HISS run on O vacancy near the interface of SiO₂ on Si₀.₅Ge₀.₅(001) strained to Si, 3.0 Å deep in the a-SiO₂ layer measured from interface 2, bonded to 2 Si (remark: one site in one model; shallow levels aren't counted) finished: charge state stable throughout the band gap of Si₀.₅Ge₀.₅ = 0.00 e